Computed values

Compound  Case  Theory  Remark  rms EPR linewidth ΔB<sub>rms</sub> (whole pattern, In, Ga and H hyperfine structure) [mT]  Square root of the second central moment of the full EPR spectrum due to In, Ga and H hyperfine interactions without the nucleus contributing most [mT]  Unpaired-spin participation ratio relative to the cell size (about 170 atoms)
low-density a-InGaZnO<sub>4</sub> (ρ = 5.24 g/cm³)  O vacancy holding one H (charge 0; as H on metal; the missing O was bonded to 1 In, 1 Ga and 1 Zn; nearest metals Ga at 1.9 Å, Zn at 2.3 Å, In at 2.3 Å, Zn at 2.7 Å and In at 3.2 Å)  HSE06 on r2SCAN geometries  not checked against measurements; a learned potential made the glass; it may ionize in a larger cell; this form is never the stable one in HSE06  741.8  10.8  0.021